SrMg5In2 (Immm) by PET-OMat-S (machine-learned potential) (remark: doubtful: it relaxed to a cell whose proportions differ from the given one's by over 8%; without LO-TO splitting) => highest phonon wavenumber at q = 0 (without LO–TO splitting) 253 cm⁻¹
CuAlTeS (P-4) by HSE06 => theoretical band-gap energy 2.21 eV
Ti3Zn2Ga (Cmmm) by HSE06 => theoretical band-gap energy 0.00 eV
Fe4Pt5Pd (P4/mmm) by r2SCAN => a 2.735 angstrom, unit-cell parameter c 18.95 angstrom
SnSi3CGe3 (Pmm2) by HSE06 => density of states within about 0.4 eV of the Fermi energy 0.094 states/eV per atom
Pd2Au2Al(110) surface (I4/mmm), 8.2 Å thick film by LDA => density of states within about 0.2 eV of the Fermi energy 0.258 states/eV per atom
KZnP (P6_3/mmc) by GAM (remark: doubtful: it includes the strain energy of another functional's geometry) => enthalpy of formation -0.25 eV atom⁻¹
Mo2FeB2 (P4/mbm) by PBEsol+DMFT => largest long-lived d-shell local moment in the paramagnetic state 1.591 Bohr magnetons, largest equal-time local magnetic moment of any d shell 2.197 Bohr magnetons